Crystal & Space group & Case & Method & Remark & Huang–Rhys factor on the q = -2 potential energy surface, starting from the q = -3 structure & Effective vibrational quantum ħΩ at charge -2 along the generalized coordinate Q between charge states -2 and -3 [meV] & Huang–Rhys factor on the q = -3 potential energy surface, starting from the q = -2 structure & Effective vibrational quantum ħΩ at charge -3 along the generalized coordinate Q between charge states -2 and -3 [meV] \\
\hline
quartz (O$_{2}$Si) & #154 & V$_{Si}$, N↑ − N↓ equivalent to 0 μB at q = -2 and 1 μB at q = -3 & DD-r2SCAN & a lower electronic state was found; an unsure charge correction; one vibration describes it poorly; such values missed their lab check & 110 & 39 & 230 & 20 \\